Calculated properties

r²SCAN run on Sr2PtGaN (space group P2_1/m, No. 11) finished: density of electronic states at ε_F = 0.31 per eV per atom
r2SCAN+rVV10 run on LiPaZrSe4 (space group Imma, No. 74) finished: density of electronic states at ε_F = 0.43 per eV per atom
r²SCAN run on Li4Sr2PbSn (space group Pmm2) finished: density of electronic states at ε_F = 0.084 per eV per atom
r²SCAN run on Ca4Cu3In (space group Pmm2, No. 25) finished: density of electronic states at ε_F = 0.61 per eV per atom